Q: What does r2SCAN give for BaCa3Au2O4Cl2 (Pm)?
A: The direction-averaged hole mass mh (harmonic mean) is 3.186 m_0, the Voigt–Reuss–Hill shear modulus is 19.90 GPa, the E_VRH is 53.42 GPa, the E_mix (ref. Ba₂AuO₂Cl and Ca₂AuO₂Cl, both R3̄m) is 30.97 meV atom⁻¹, the ν (Hill average) is 0.343 and the polycrystalline longitudinal sound velocity is 3.954 km s⁻¹.

Q: What does WC give for Sr2Ca2Bi2S (I4/mmm)?
A: The direction-averaged hole mass mh (harmonic mean) is 0.169 m_0.

Q: What does HSE12s give for Ge1 Ir1 Se1 (P2₁, monoclinic) (remark: doubtful)?
A: The direction-averaged hole mass mh (harmonic mean) is 0.491 m_0.

Q: What does PBEsol give for ordered AgZn₂Al₀.₅Ga₀.₅Se₄ (Amm2, orthorhombic)?
A: The direction-averaged hole mass mh (harmonic mean) is 0.224 m_0 and the E_mix (ref. AgZn₂AlSe₄ and AgZn₂GaSe₄, both I4̄2m) is 0.064 meV atom⁻¹.